Computed values

## Ge2 La1 Ni2 (I4/mmm, no. 139)
r2SCAN+rVV10 results
volume: 17.1 Å³ per atom

## NaPtAu2O4 (C2/m)
r2SCAN results
volume: 14.1 Å³ per atom

## Li1 S2 Tm1 (R-3m, no. 166)
PBE results
volume: 19.8 Å³ per atom

## Rb3NiO3 (P42nm)
r2SCAN results
volume: 23.3 Å³ per atom